Computed values

* atomic H adsorbed on Ru(10-15) precovered with 1.2 dmbd per nm², 1.69 nm² cell, dmbd: 2,3-dimethylbutadiene: rev-vdW-DF2 (remark: this method missed its lab check on clean surfaces; the clean surface's cell may differ in width) adsorption energy difference from the bare surface (positive if weaker) -0.03 eV
* adsorbate-free NiAl(110), ordered monolayer of the phosphonic acid C6H7O3P (R-PO(OH)2 → RPO3H* + ½ H2, R = phenyl), surface density 3.46 molecules per nm², 2 in each cell: optB88-vdW on rev-vdW-DF2 geometries (remark: not checked against measurements; noisy by about 0.05 eV) substrate work function before coating 4.89 eV
* amorphous In₂O₃, O atom (bonded to 4 In; 2.71 Å from the defect) at an O vacancy holding one H (charge +1; as H on metal; the missing O was bonded to 4 In; nearest metals In at 2.3 Å, In at 2.4 Å, In at 2.5 Å, In at 2.5 Å and In at 3.0 Å): HSE06 on r2SCAN geometries (remark: such values missed their lab check; a learned potential made the glass) ¹⁷O quadrupole coupling C_Q (eQV_zz/h) 4.35 MHz
* gas-phase protolysis Ti(CH3)2Cp2 + HI → Ti(CH3)Cp2I + CH4: PBE0-D3(BJ)//ωB97X-D3(BJ) (remark: the same calculation in ωB97M-V missed its lab check on transition metals' reaction enthalpies) enthalpy change of the reaction at 298 K -192.5 kJ/mol
* a free-standing (10-10) film of 6 cation layers cut from wurtzite (P63mc) AlN, 3×2 cell, bare, doped with 1 Y for Al per 92 Å² cell, dopants in the second cation layer: one-shot HSE06 on r2SCAN+rVV10 orbitals and geometries (remark: not checked against measurements; the k-mesh can miss a band edge) IP (surface near the dopants) 6.21 eV, E_vac − E_VBM at the far surface 6.46 eV, surface electron affinity on the side of the slab closer to the dopants 2.46 eV, χ (surface far from the dopants) 2.71 eV, calculated band-gap energy (counting any surface states) 3.75 eV
* beta-Si3N4 (P63/m), Ge on Si's site next to Hf on Si's site, charge -1, spin 1/2, about C1 symmetry, nucleus: Si with 4 N at 1.68 to 1.78 Å, 2.89 Å from the atom with the most spin, the higher in isotropic coupling's size of 2 such: PBEsol on HSE06 geometries (remark: this charge is never the stable one; the isotropic part lacks core polarization) A_iso(²⁹Si) -4.43 MHz, silicon-29 dipolar hyperfine coupling constant (A∥ − A_iso)/2 -7.16 MHz
* intact Si-O bond near the Si₄O₅N₂/Si interface on the (001) face, 1.4 Å into the amorphous Si4O5N2 from interface 1, total charge 0, reaction: among the atoms of Si-O + H2, a step that breaks H-H and forms Si-H and O-H: r2SCAN+rVV10 (remark: one path at one site in one model; a more direct path may be much lower; not checked against measurements) forward activation energy 2.78 eV
* 3C-SiC, Ca_C defect, q = +2, Ca displaced from the lattice site after relaxation: r²SCAN off-centre shift of calcium relative to the lattice site 0.98 Å
* decomposition of adsorbed Ir(Me-amd)(CO)₂ into Ir(CH₃NC(CH₃)NCH₂)(CO)₂* plus H* on iridium ((111) facet) preloaded with 5.6 CO per square nanometre, 1.61 nm² cell, Me-amd: N,N'-dimethylacetamidinate: r2SCAN+rVV10//rev-vdW-DF2 (remark: the same calculation in rev-vdW-DF2 missed its lab check on clean surfaces' barriers; any barrier to entering the layer is left out) transition-state level on the energy profile, with the gas-phase reactant as zero -2.43 eV
* amorphous Ga₂O₃, Ga atom (bonded to 3 O and 1 H; to 4 O without the defect; 1.71 Å from the defect) at an O vacancy holding one H (charge +1; as H on metal; the missing O was bonded to 3 Ga; nearest metals Ga at 1.9 Å, Ga at 1.9 Å, Ga at 2.2 Å, Ga at 3.2 Å and Ga at 3.4 Å): r²SCAN (remark: not checked against measurements; a learned potential made the glass; without the cell's charged background, about 0.2 eV higher per unit of positive charge; with the core hole its sign may differ) initial-state chemical shift of the Ga 1s binding energy from its mean in the defect-free film 0.56 eV, initial-state gallium 1s core-electron binding energy minus that of the same atom without the defect 0.71 eV
* amorphous SiO₂ with 4.1 OH/nm², band of the Si-O stretch of OH bonded to Si (mixed with the bend of OH bonded to Si; motion of the slab's own bonds; the higher in wavenumber of 2 such; one mode per cell) at the reacting site before the step O-H* + SiMe2(NMe2)2 → O-SiMe(NMe2)2* + CH4, 1.5 nm² supercell: rev-vdW-DF2 (remark: one small patch, and a learned potential made the glass) average bond length for the stretching mode 1.607 Å
* aqueous equilibrium [Hg(C2H3O2)(H2O)3]⁺ + C2H3O2⁻ + H2O ⇌ [Hg(C2H3O2)2(H2O)4], ligand, in any protonation state: acetate: r2SCAN-D4/SMD//B3LYP-D4 with 12 explicit outer waters (remark: the same calculation in ωB97M-V/SMD missed its lab check; the method's mean absolute error on like measurements is 2.9 log units; a structure keeps a stray imaginary mode) log₁₀ K_bind (25 °C) 3.7
* gas-phase reaction CpTa(CO)₄ + N₂H₄ → Ta(NH₂NH)(CO)₄ + cyclopentadiene: ωB97M-V//ωB97X-D3(BJ) (remark: this method missed its lab check on activation energies) enthalpy of activation at 298 K (singlet pathway, from separated reactants) 136.0 kJ/mol
* amorphous gallium zinc oxide with an atomic Ga:Zn ratio of 1:1, O atom (bonded to 1 Ga and 2 Zn; 3.40 Å from the defect) at an O vacancy (charge 0; the missing O was bonded to 2 Ga and 1 Zn; nearest metals Ga at 1.5 Å, Ga at 1.6 Å, Zn at 2.3 Å, Zn at 3.3 Å and Ga at 3.6 Å): LAK on r2SCAN geometries (remark: such values missed their lab check; a learned potential made the glass; the sign means little, as η is near 1) ¹⁷O quadrupole coupling C_Q (eQV_zz/h) 4.04 MHz
* reaction SiCH3* → CH3* + Si* on Si/Ti-terminated C54-TiSi2(131) (axes a < b < c): harmonic transition-state theory on RPBE//rev-vdW-DF2 log10(k1/s⁻¹), forward step, T = 200 °C 5.8, log10(k1/s⁻¹), forward step, T = 300 °C 7.1, log10(k1/s⁻¹), forward step, T = 400 °C 7.9, log10(k_rev/s⁻¹) at 300 °C, per site at unit coverages 9.9
* Si(100)(2×1) with OH–Si–Si–H dimers all oriented the same way in the row, after Cl replaces 0.8 OH/nm², recoil ejection of SiCl from the surface, SiCl group with 3 Si–Si bonds to the solid and its Si at 2.10 Å below the outermost atom, launched as a whole with 10.16 eV along the outward normal, 1.18 nm² surface cell, T = 0 K, single trajectory: r2SCAN molecular dynamics Δz of SiCl at 112.3 fs 3.51 Å, Δz of SiCl at 146.8 fs 4.01 Å